| Crystal | Symmetry | System | Method | Volume [A^3/atom] |
|---|---|---|---|---|
| Ti₈N₉ | #164 | no spin | r²SCAN | 10.2 |